DFT results

| Compound | System | Theory | Remark | Result |
|---|---|---|---|---|
| the reaction Si2Cl6* → SiCl2SiCl3* + Cl* on Co/Si-terminated CoSi(100) precovered with 1.3 iPr-amd per nm² | 1.56 nm² cell, iPr-amd: N,N'-diisopropylacetamidinate | rev-vdW-DF2 | - | r(Si···Cl) of the scissile bond in the transition structure 2.72 angstrom; absolute value of the transition-state imaginary frequency, frozen slab 48 cm⁻¹; net atomic Bader charges summed over the adsorbate in the transition state -0.87 e; ZPVE correction to the forward barrier height -0.01 eV |
| SiCl3* → SiCl2* + Cl* step on Ni-terminated δ-Ni2Si(100), indexed with b < a < c, at an Si precoverage of 13.4 nm⁻² | slab area 1.05 × 10⁻¹⁴ cm² per cell | rev-vdW-DF2 | the barrier may be too high, as the path starts above the reactants' lowest state; the saddle has no imaginary mode on a rigid slab; the surface itself rearranges | r(Si···Cl) of the scissile bond in the transition structure 2.29 angstrom; net atomic Bader charges summed over the adsorbate in the transition state -0.40 e; ZPVE correction to the forward barrier height -0.02 eV |